With OFR2, we obtain for ZnIn₂ [No. 225] (remark: doubtful) an average vF of 13.30 10⁵ m/s.
With SCAN0, we obtain for KCuGaF₆ [No. 5] a net magnetic moment μ of 0.11 μB per atom.
Calculations on Ti5Al11 [P4mm] (+2.4% uniaxial strain along [110]) with r²SCAN yield a mean lateral strain ε_lat of -0.443 %.
With MACE-MPA-0+D3(BJ) (machine-learned potential), we obtain for MgGa₂HfO₆ [No. 146] (uniaxial strain ∥ [0001]: +1.5%) a strain energy Es of 1.546 meV atom⁻¹ and a uniaxial stress (tension positive) of 3.124 GPa.
Calculations on C₁₈H₁₂Br₄ [No. 2] (under 6 GPa) with rVV10 yield a theoretical lowest direct bandgap of 1.052 eV.
Calculations on 2H-SnS2 [P-3m1] (+2.4% shear strain between [1-100] and [11-20]) with HSE06+BSE yield a binding energy of the lowest Q = 0 exciton of 0.415 eV.
With optB88-vdW, we obtain for Pd₅Cu [No. 187] an electronic density of states near the Fermi level (within about 0.2 eV) of 1.683 states/eV per atom.
With r²SCAN, we obtain for HgCdSTe [No. 160] (-2% isotropic strain within the (0001) plane) a strain energy Es of 6.326 meV atom⁻¹ and an average in-plane stress (σxx + σyy)/2 (tensile > 0) of -1.581 GPa.
Calculations on C22H12S4 [P-1] (at 1 GPa) with r2SCAN+D3(BJ) yield a theoretical lowest direct bandgap of 1.661 eV.
With PBEsol, we obtain for TiAgF₆ [No. 2] a largest single-site spin moment (m_max) of 0.600 μB.
Calculations on V₆MnCo [No. 65] (under 10 GPa) with PBEsol yield a theoretical bandgap of 0.00 eV.
With r2SCAN+SOC, we obtain for Na₂ThSb₂ [No. 164] a volume per atom of 31.7 Å³ per atom.
With PBEsol, we obtain for WInO4 [Cmmm] a lowest q = 0 optical phonon frequency ν_opt (minus sign if imaginary) of 99.15 cm⁻¹.
With PBEsol, we obtain for Ag₂CdSnSTe₃ [No. 9] an isotropic shear modulus μ (Hill approximation) of 13.65 GPa, an E_Hill of 37.21 GPa, a polycrystalline Poisson's ratio ν (Hill average) of 0.363, a polycrystalline longitudinal sound velocity of 3.275 km/s, a transverse wave speed cT in a polycrystalline solid of 1.519 km/s and a Debye temperature ΘD from the average sound velocity of 163.5 K.
Calculations on Nb2TaMoSe8 [Pmm2] with r2SCAN+D3(BJ) yield a formation energy from the elements of -0.90 eV/atom.
With rVV10, we obtain for C₃₀H₁₅IN₉ [No. 1] (under 4 GPa) a net magnetic moment μ of 0.00 μB per atom.